First-principles data

Calculations on interstitial H in amorphous InGaZnO4 of low density (5.53 g/cm³) (168-atom sample no. 3, Fermi level at the conduction band minimum, against ½H2) with HSE06 (remark: a learned potential made the glass; the activation energy is too high, to judge by measurements; the highest saddle's energy is only estimated) yield a combined formation (lowest) and long-range migration energy, E_f + Eb, in the +1 charge state of 0.39 eV.
Calculations on oxygen vacancy in amorphous In–Ga–O (In:Ga = 1:2) (averaged over samples, EF at the CBM, relative to ½O2) with DD-PBE0 (remark: a learned potential made the glass; not checked against measurements) yield a combined formation (lowest) and long-range migration energy, E_f + Eb, in the +2 charge state of 4.80 eV.